Simulation summary

Calculations on a sheet of ordered Mg0.5Zn0.5Cl2 with HSE06+D3(BJ) yield a theoretical widest gap in the density of states around E_F of 6.073 eV and a theoretical occupied-unoccupied gap of 6.073 eV. With vdW-DF-cx, we obtain for the ordered FeSe0.5Te0.5 (1 0 0) surface [Pmmn] (5.8 Å thin film) an E_vac − E_F of 4.46 eV.